orthorhombic Ca3Mn2O7 (Cmcm), uniaxially strained by -3.6% along [001]; PBE (remark: doubtful: the result may have an error that comes from the set-up or the analysis); electron effective mass m* 0.95 mₑ
orthorhombic BAl3As4 (Amm2), +3% (100) biaxial strain; GLLB-SC; electron effective mass m* 0.11 mₑ
orthorhombic PbZrO3 (Pnma), uniaxially strained by +1% along [010]; PBE; electron effective mass m* 0.43 mₑ
monoclinic ordered Sn0.5Ge0.5O (Cm); rev-vdW-DF2; electron effective mass m* 0.35 mₑ